Fm-3m Ag(100) on Fm-3m Li3Sb(100) was studied in r2SCAN+rVV10 with HSE06 band edges (remark: this method failed a lab check: a barrier's change between two metals on one substrate), where its electron injection barrier equals 0.962 eV and its hole injection barrier equals 0.0665 eV.